Simulation summary

gaseous IrH(CH3)Cl3; ωB97M-V//ωB97X-D3(BJ) (remark: a species has a lower, rearranged form; strong spin-orbit coupling is left out); singlet–triplet gap (ET − ES): 20.9 kJ/mol
gaseous RhH(acac)(SH), acac: acetylacetonate; r²SCAN-D4//ωB97X-D3(BJ); singlet–triplet gap (ET − ES): 33.3 kJ/mol
gaseous RuOCl2(CO)2; PW6B95-D3(BJ)//ωB97X-D3(BJ) (remark: spin-contaminated; a ground state's spin is unsure); singlet–triplet gap (ET − ES): -0.3 kJ/mol